Computed values

Within r2SCAN+U, CoGa2O5 (space group No. 166) is found to have a formation energy of -1.53 eV per atom.
Within r²SCAN, Pd7In5 (space group No. 12) is found to have a formation energy of -0.55 eV per atom.
Within r2SCAN+rVV10, WSbO5 (space group P-1) is found to have a formation energy of -1.98 eV per atom.
Ag2CrSi (space group I4/mmm) was studied in r²SCAN, where its formation energy equals 0.08 eV per atom.
Within r²SCAN, RuAl2Sn4 (space group No. 10) is found to have a formation energy of 0.01 eV per atom.
Tl4O(CO3) (space group Pc) was studied in r2SCAN+rVV10, where its formation energy equals -1.04 eV per atom.
Within r²SCAN, TaSbAs (space group No. 12) is found to have a formation energy of -0.32 eV per atom.
Li2BiIO5 (space group No. 1) was studied in r²SCAN, where its formation energy equals -1.27 eV per atom.
Within r²SCAN, GaHf3N5 (space group No. 11) is found to have a formation energy of -1.57 eV per atom.
Within r²SCAN, Sr3O2(SO4) (space group No. 2) is found to have a formation energy of -2.60 eV per atom.
Within r2SCAN+rVV10, Cs4VS4 (space group No. 137) is found to have a formation energy of -1.39 eV per atom.
Mg2O(CN2) (space group No. 166) was studied in r2SCAN+rVV10, where its formation energy equals -1.50 eV per atom.
Ru2FeAl (space group No. 225) was studied in r²SCAN, where its formation energy equals -0.39 eV per atom.
hafnium dinitrate oxide (HfO(NO3)2) (space group No. 15) was studied in r2SCAN+rVV10, where its formation energy equals -1.29 eV per atom.
Within r²SCAN, Ni2C (space group No. 166) is found to have a formation energy of 0.21 eV per atom.
iron(III) phosphate (FePO4) (space group No. 20) was studied in r2SCAN+U, where its formation energy equals -2.17 eV per atom. Measurements on FePO4 (phase not stated) find a formation enthalpy of -299.6 kcal/mol, or -2.165 eV/atom (298 K).